r²SCAN predicts that a Ga atom (bonded to 4 O; 2.70 Å from the defect) at an O vacancy with one H 3.9 Å away (charge -1; as H on metal; the missing O was bonded to 2 In and 1 Ga; the metals nearest to the vacant site are In at 1.6 Å, In at 2.0 Å, In at 2.9 Å, In at 3.5 Å and Ga at 3.5 Å) in low-density amorphous InGaZnO4 (5.24 g/cm³) (remark: such values missed their lab check; a learned potential made the glass; metals trap two of the electrons, and in HSE06 such forms are almost never as stable as charge +1) has a ⁷¹Ga C_Q of 8.9 MHz and a quadrupolar asymmetry of 0.22.
HSE06 on r²SCAN geometries gives a Ga atom (bonded to 4 O; 3.19 Å from the defect) at an O vacancy (charge 0; the missing O was bonded to 1 In and 3 Ga; nearest metals Ga at 1.5 Å, Ga at 2.0 Å, Ga at 2.4 Å, In at 2.5 Å and Ga at 3.2 Å) in amorphous In-Ga-Zn oxide (In:Ga:Zn = 1:4:1) (remark: such values missed their lab check; a learned potential made the glass) a ⁷¹Ga C_Q of 17.1 MHz.
r²SCAN gives a Ga atom (bonded to 5 O at 1.79 to 2.08 Å) in amorphous gallium zinc oxide with an atomic Ga:Zn ratio of 5:1 (sample 4, generated by quenching, no defect introduced) (remark: such values missed their lab check; a learned potential made the glass) a ⁷¹Ga C_Q of -11.6 MHz and a quadrupolar asymmetry of 0.75.
r²SCAN gives a Ga atom (bonded to 5 O; to 4 O without the defect; 2.40 Å from the defect) at interstitial H (charge +1; as a hydroxyl; nearest metals Ga at 2.3 Å, Ga at 2.4 Å, Ga at 2.6 Å, Ga at 3.3 Å and Ga at 3.3 Å) in amorphous gallium zinc oxide with an atomic Ga:Zn ratio of 2:1 (remark: such values missed their lab check; a learned potential made the glass) a ⁷¹Ga C_Q of -10.8 MHz and a quadrupolar asymmetry of 0.55.
HSE06 on r²SCAN geometries predicts that a Ga atom (bonded to 5 O at 1.87 to 2.12 Å) in amorphous indium gallium oxide with an atomic In:Ga ratio of 1:5 (sample 7, generated by quenching, no defect introduced) (remark: such values missed their lab check; a learned potential made the glass) has a ⁷¹Ga C_Q of 23.7 MHz.
HSE06 on r²SCAN geometries predicts that a Ga atom (neighbours O at 1.84, 1.95, 1.99 and 2.02 Å; H at 1.71 Å; nearest metal Ga at 2.97 Å; 1.71 Å from the defect) at an O vacancy holding one H (charge +1; as H on metal; the missing O was bonded to 3 In and 1 Ga; nearest metals Ga at 1.9 Å, In at 2.1 Å, In at 2.3 Å, In at 2.7 Å and In at 3.6 Å) in amorphous In-Ga oxide (In:Ga = 1:2) (remark: such values missed their lab check; a learned potential made the glass) has a ⁷¹Ga C_Q of -8.0 MHz and a quadrupolar asymmetry of 0.55.
HSE06 on r²SCAN geometries gives a Ga atom (bonded to 5 O; 3.76 Å from the defect) at interstitial H (charge -1; as H on metal; nearest metals Ga at 1.6 Å, Ga at 2.3 Å, Ga at 3.0 Å, Ga at 3.1 Å and Ga at 3.2 Å) in a-Ga2O3 (remark: such values missed their lab check; a learned potential made the glass; usually not the lowest form at this charge) a ⁷¹Ga C_Q of 9.4 MHz.
HSE06 on r²SCAN geometries gives a Ga atom (bonded to 4 O at 1.81 to 1.90 Å) (the highest in coupling of 3 such) in amorphous gallium zinc oxide with an atomic Ga:Zn ratio of 1:1 (sample 3, generated by quenching, no defect introduced) (remark: such values missed their lab check; a learned potential made the glass) a ⁷¹Ga C_Q of 23.9 MHz.
HSE06 on r²SCAN geometries predicts that a Ga atom (bonded to 6 O; 3.64 Å from the defect) at an O vacancy holding two H (charge 0; as two H on metals; the missing O was bonded to 2 In and 2 Ga; nearest metals In at 1.9 Å, Ga at 2.1 Å, In at 2.1 Å, Ga at 2.9 Å and Ga at 3.4 Å) in amorphous In-Ga oxide (In:Ga = 2:1) (remark: such values missed their lab check; a learned potential made the glass; includes a lasting rearrangement of the glass) has a ⁷¹Ga C_Q of 24.5 MHz.
LAK on r²SCAN geometries predicts that a Ga atom (bonded to 4 O; 3.80 Å from the defect) (the lower in coupling of 2 such) at an O vacancy with one H 3.9 Å away (charge -1; as H on metal; the missing O was bonded to 4 Zn; the metals nearest to the vacant site are Zn at 1.6 Å, Zn at 1.8 Å, Zn at 1.9 Å, Zn at 2.1 Å and Zn at 2.9 Å) in amorphous Ga-Zn oxide (Ga:Zn = 1:2) (remark: such values missed their lab check; a learned potential made the glass; it may ionize in a larger cell; metals trap two of the electrons, and in HSE06 such forms are almost never as stable as charge +1) has a ⁷¹Ga C_Q of -11.2 MHz.
HSE06 on r²SCAN geometries predicts that a Ga atom (bonded to 4 O; 2.46 Å from the defect) at interstitial H (charge -1; as H on metal; nearest metals In at 1.8 Å, Ga at 2.5 Å, Zn at 2.7 Å, In at 3.0 Å and Ga at 3.1 Å) in a-InGaZnO (In:Ga:Zn = 3:2:1) (remark: such values missed their lab check; a learned potential made the glass; usually not the lowest form at this charge) has a ⁷¹Ga C_Q of 10.9 MHz.
HSE06 on r²SCAN geometries predicts that a Ga atom (bonded to 4 O at 1.81 to 1.88 Å) (the 3rd highest in coupling of 3 such) in a-InGaZnO (In:Ga:Zn = 1:2:1) (sample 6, generated by quenching, no defect introduced) (remark: such values missed their lab check; a learned potential made the glass; the sign means little, as η is near 1) has a ⁷¹Ga C_Q of -17.3 MHz.